First-principles data

| crystal | case | functional | remark | result |
|---|---|---|---|---|
| reaction Si3H8* → SiH3SiH2SiH2* + H* on Si-terminated CoSi2(111) precovered with 2.7 Me-amd per nm² | 1.49 nm² cell, Me-amd: N,N'-dimethylacetamidinate | optB88-vdW//rev-vdW-DF2 | the same calculation in rev-vdW-DF2 missed its lab check on clean surfaces' barriers; the layer rearranges into a lower form than its reference; the layer has a lower arrangement that the search missed | activation energy of the reverse reaction from the separately adsorbed products 1.62 eV |
| CHCHCCHCHCHCO* → CHCHCHCCHCH* + CO* on Rh(100) | - | harmonic transition-state theory on RPBE//rev-vdW-DF2 | - | log10 k_fwd (s⁻¹) at 200 °C 7.0; log10 k_fwd (s⁻¹) at 300 °C 8.1; log10 k_fwd (s⁻¹) at 400 °C 9.0; common logarithm of the rate constant of the back reaction in s⁻¹ per site, at 300 °C and unit coverages 0.8 |